First-principles data

[DFT-PBEsol] ZrCrO₅ (space group Pm, no. 6), in the ZrMoO₅ lattice (remark: doubtful): mean distance to the nearest neighbour = 1.821 Å, mean distance from the Cr site to its 6 nearest neighbours = 1.893 Å
[PET-MAD-S 1.6 (machine-learned potential)] HfTaMoC₃ (space group C2/c, no. 15), uniaxial strain ∥ [010]: -2%: volume = 11.1 Å³/atom